{"formula": "monoclinic Ru2Si", "sg": "Cm", "xc": "r2SCAN", "formation energy per atom [eV atom⁻¹]": -0.35}
{"formula": "tetragonal U2Rh2Sn", "sg": "P4/mbm", "xc": "r2SCAN", "formation energy per atom [eV atom⁻¹]": -0.62}